DFT results

When a w-AlN(0001) capacitor (Pt(111) electrodes, shorted, V = 0) (8 cation planes thick, fcc Pt strained to fit the film, abrupt single-domain model, with 1/3 N removed and 1/3 O added for each outermost cation at its top interface, polarized away from the top interface, at the interface that the polarization points away from) is calculated with r2SCAN+rVV10 (remark: not checked against measurements; an electrode reconstructed), the surface density of contacts between the film's N and the electrode's Pt is 8.0 per nm², the closest N(film)···Pt(electrode) contact is 2.18 angstrom, the avg. contact length, film N to electrode Pt is 2.18 angstrom, the surface density of contacts between the film's Al and the electrode's Pt is 12.0 per nm², the closest Al(film)···Pt(electrode) contact is 2.92 angstrom and the avg. contact length, film Al to electrode Pt is 2.94 angstrom.